crystal, case, theory, remark, result
Ir(111) surface with a 1/4 ML (2×2) oxygen overlayer in fcc hollow sites, "N atom (bonded to 2 C and Ta; N-C 1.40 to 1.46 Å, N-Ta 2.07 Å; one of 3 alike) of intact adsorbed Ta(NMe2)5, surface concentration Γ = 0.98 nm⁻²", r²SCAN ΔSCF on r²SCAN+rVV10 geometries, "its lab check passed, but had no case like this; at best metastable, as a reacted form is lower", "N 1s BE (vs. EF, one-point calibration to experiment) 397.71 eV"
bare TiN(100) surface, "surface N atom (bonded to 5 Ti, and to Hf of the adsorbate; level with the adsorbate-free surface's top heavy atom) beside the adsorbed product of the step HfCl3* → HfCl2* + Cl* (earlier: HfCl4 dissociates at its bond to Cl), surface concentration Γ = 0.86 nm⁻²", r²SCAN ΔSCF on r²SCAN+rVV10 geometries, "its lab check passed, but had no case like this; the product may have lower forms", "N 1s BE (vs. EF, one-point calibration to experiment) 397.40 eV; N 1s chemical shift referenced to the substrate's own N 1s line 0.18 eV; initial-state term of ΔEB(N 1s) relative to the substrate line 0.03 eV; final-state component of the N 1s CLS (referenced to the substrate line) 0.15 eV"
TiN(111)/orthorhombic Hf0.5Zr0.5O2/TiN(111) stack, N atom (bonded to 3 Ti at 2.10 to 2.15 Å and 2 Zr at 2.15 to 2.19 Å; 3.6 Å from the defect's centre; 1.3 Å outside the electrode's outer plane that the polarization points towards) at Al on Ti's site (in the electrode's outer plane that the polarization points towards) in a stack, LAK ΔSCF on r²SCAN geometries, atoms' shifts narrowly missed their lab check; one small model of the interface; includes a wider rearrangement of the stack; atoms move off their sites; the stack's own moments are left out, "N 1s BE (vs. EF, calibrated to one measured line) 397.00 eV; EB(N 1s) − mean EB(N 1s, defect-free electrode interior) 0.01 eV"
bare Mo(110), "N atom (bonded to N, and to 3 Mo of the surface) of intact adsorbed N2O, coverage 0.89 per nm²", RPBE ΔSCF on r²SCAN+rVV10 geometries, "at best metastable, as a reacted form is lower", "N 1s BE (vs. EF, one-point calibration to experiment) 397.92 eV"